Calculated properties

Formula & Case & Theory & Remark & Result \\
\hline
a-In–Ga–Zn–O with cation ratio In:Ga:Zn = 1:1:2 & O atom (bonded to 1 Ga and 2 Zn; 2.77 Å from the defect) at an O vacancy (charge 0; the missing O was bonded to 1 In and 3 Zn; nearest metals In at 1.6 Å, Zn at 1.8 Å, Zn at 2.3 Å, Zn at 2.4 Å and Ga at 3.6 Å) & HSE06 on r2SCAN geometries & such values missed their lab check; a learned potential made the glass & ¹⁷O QCC (C_Q) 5.56 MHz \\
amorphous InGaZnO$_4$ quenched at 3 K/ps & O atom (bonded to 2 In and 1 Zn; 3.65 Å from the defect) at an O vacancy holding one H (charge +1; as H on metal; the missing O was bonded to 2 In and 1 Zn; nearest metals Zn at 2.1 Å, In at 2.1 Å, In at 2.1 Å, Ga at 3.0 Å and Zn at 3.5 Å) & LAK on r2SCAN geometries & such values missed their lab check; a learned potential made the glass; the sign means little, as η is near 1 & ¹⁷O QCC (C_Q) -4.56 MHz \\
a-In–Ga–Zn–O with cation ratio In:Ga:Zn = 2:1:1 & O atom (bonded to 2 In and 2 Zn at 1.98 to 2.23 Å), melt-quench model no. 2, without defects & r2SCAN with semicore states & such values missed their lab check; a learned potential made the glass & ¹⁷O QCC (C_Q) -1.85 MHz \\
a-In–Ga–Zn–O with cation ratio In:Ga:Zn = 1:3:6 & O atom (neighbours Ga at 1.84 Å (which has 3 O), Ga at 1.87 Å (4 O), Zn at 1.97 Å (5 O); 2.88 Å from the defect) at an O vacancy holding two H (charge 0; as two H on metals; the missing O was bonded to 1 In, 1 Ga and 1 Zn; nearest metals Ga at 2.2 Å, Zn at 2.2 Å, In at 2.3 Å, Zn at 3.3 Å and Zn at 3.5 Å) & HSE06 on r2SCAN geometries & such values missed their lab check; a learned potential made the glass & ¹⁷O QCC (C_Q) 4.63 MHz; asymmetry η$_Q$ of the quadrupole coupling tensor 0.60 \\
amorphous oxide of In and Ga in the atomic ratio 3:1 & O atom (bonded to 3 In; 3.22 Å from the defect) at interstitial H (charge -1; as H on metal; nearest metals In at 1.9 Å, In at 2.0 Å, In at 3.2 Å, In at 3.4 Å and In at 3.5 Å) & LAK on r2SCAN geometries & such values missed their lab check; a learned potential made the glass; usually not the lowest form at this charge & ¹⁷O QCC (C_Q) 4.58 MHz \\
amorphous oxide of In and Ga in the atomic ratio 1:1 & O atom (bonded to 2 In and 1 Ga; 3.88 Å from the defect) at interstitial H (charge -1; as a hydroxyl; nearest metals Ga at 2.3 Å, In at 2.5 Å, In at 2.8 Å, In at 3.1 Å and In at 3.4 Å) & LAK on r2SCAN geometries & such values missed their lab check; a learned potential made the glass; metals trap two of the electrons, and in HSE06 such forms are almost never as stable as charge +1; includes a lasting rearrangement of the glass & ¹⁷O QCC (C_Q) 4.09 MHz \\
a-In–Ga–Zn–O with cation ratio In:Ga:Zn = 2:2:1 & O atom (bonded to 3 In; 3.28 Å from the defect) at interstitial H (charge +1; as a hydroxyl; nearest metals Zn at 2.5 Å, Zn at 2.6 Å, Ga at 2.7 Å, In at 2.7 Å and In at 2.9 Å) & DFT (r2SCAN) & such values missed their lab check; a learned potential made the glass & ¹⁷O QCC (C_Q) 5.62 MHz; asymmetry η$_Q$ of the quadrupole coupling tensor 0.50 \\
a-In–Ga–Zn–O with cation ratio In:Ga:Zn = 1:3:2 & O atom (bonded to 1 In and 2 Ga; 2.56 Å from the defect) at interstitial H (charge -1; as H on metal; nearest metals In at 1.8 Å, Zn at 2.2 Å, Zn at 2.9 Å, Zn at 2.9 Å and Ga at 3.1 Å) & DFT (r2SCAN) & such values missed their lab check; a learned potential made the glass; usually not the lowest form at this charge; includes a lasting rearrangement of the glass & ¹⁷O QCC (C_Q) 4.64 MHz; asymmetry η$_Q$ of the quadrupole coupling tensor 0.49 \\
a-In–Ga–Zn–O with cation ratio In:Ga:Zn = 2:1:2 & O atom (bonded to 1 In, 1 Ga and 2 Zn at 1.83 to 2.25 Å), melt-quench model no. 3, without defects & HSE06 on r2SCAN geometries & such values missed their lab check; a learned potential made the glass & ¹⁷O QCC (C_Q) -2.63 MHz \\
amorphous oxide of Ga and Zn in the atomic ratio 5:1 & O atom (bonded to 3 Ga; 2.83 Å from the defect) at interstitial H (charge -1; as a hydroxyl; nearest metals Ga at 2.3 Å, Zn at 2.4 Å, Ga at 2.5 Å, Ga at 2.6 Å and Ga at 2.7 Å) & HSE06 on r2SCAN geometries & such values missed their lab check; a learned potential made the glass; metals trap two of the electrons, and in HSE06 such forms are almost never as stable as charge +1; includes a lasting rearrangement of the glass & ¹⁷O QCC (C_Q) 5.26 MHz \\
amorphous In-Ga-Zn oxide (In:Ga:Zn = 4:2:3) & O atom (bonded to 3 In and 1 Ga; 3.19 Å from the defect) at an O vacancy (charge 0; the missing O was bonded to 3 In; nearest metals In at 1.6 Å, In at 2.0 Å, In at 2.2 Å, Ga at 3.0 Å and Zn at 3.2 Å) & HSE06 on r2SCAN geometries & such values missed their lab check; a learned potential made the glass & ¹⁷O QCC (C_Q) 3.40 MHz \\
amorphous In-Zn oxide (In:Zn = 1:3) & O atom (bonded to 4 Zn; 3.08 Å from the defect) at interstitial H (charge -1; as a hydroxyl; nearest metals Zn at 2.3 Å, Zn at 2.4 Å, In at 2.7 Å, Zn at 2.7 Å and Zn at 2.8 Å) & HSE06 on r2SCAN geometries & such values missed their lab check; a learned potential made the glass; it may ionize in a larger cell; metals trap two of the electrons, and in HSE06 such forms are almost never as stable as charge +1 & ¹⁷O QCC (C_Q) 4.94 MHz \\
amorphous oxide of Ga and Zn in the atomic ratio 2:1 & O atom (bonded to 2 Ga and 2 Zn; 3.08 Å from the defect) at an O vacancy holding one H (charge +1; as H on metal; the missing O was bonded to 3 Ga; nearest metals Ga at 1.9 Å, Ga at 2.4 Å, Ga at 2.6 Å, Ga at 3.0 Å and Zn at 3.3 Å) & HSE06 on r2SCAN geometries & such values missed their lab check; a learned potential made the glass; includes a lasting rearrangement of the glass & ¹⁷O QCC (C_Q) -3.40 MHz \\
amorphous Ga2O3 & O atom (bonded to 4 Ga; 3.23 Å from the defect) at an O vacancy (charge 0; the missing O was bonded to 4 Ga; nearest metals Ga at 1.4 Å, Ga at 2.0 Å, Ga at 2.1 Å, Ga at 2.2 Å and Ga at 3.4 Å) & LAK on r2SCAN geometries & such values missed their lab check; a learned potential made the glass & ¹⁷O QCC (C_Q) -2.04 MHz \\
a-In–Ga–Zn–O with cation ratio In:Ga:Zn = 3:1:1 & O atom (bonded to 2 In and 1 Ga; 2.83 Å from the defect) at an O vacancy holding one H (charge +1; as H on metal; the missing O was bonded to 2 In, 1 Ga and 1 Zn; nearest metals Ga at 1.9 Å, In at 2.4 Å, In at 2.5 Å, Zn at 2.6 Å and In at 3.4 Å) & LAK on r2SCAN geometries & such values missed their lab check; a learned potential made the glass & ¹⁷O QCC (C_Q) 3.38 MHz \\
a-In–Ga–Zn–O with cation ratio In:Ga:Zn = 3:1:2 & O atom (bonded to 1 In and 2 Zn; to 1 In and 3 Zn without the defect; 1.54 Å from the defect) at an O vacancy holding two H (charge +2; as one H on metal and a hydroxyl; the missing O was bonded to 1 In, 1 Ga and 2 Zn; nearest metals Zn at 1.7 Å, Ga at 2.0 Å, Zn at 2.1 Å, In at 3.0 Å and Ga at 3.4 Å) & DFT (r2SCAN) & such values missed their lab check; a learned potential made the glass; includes a lasting rearrangement of the glass & ¹⁷O QCC (C_Q) 3.42 MHz; asymmetry η$_Q$ of the quadrupole coupling tensor 0.15 \\